[r2SCAN] tetragonal Lu2Si2O7 (P43212) (remark: signs depend on the cell's orientation): ionic part of the EO coefficient r41 = 0.02 pm/V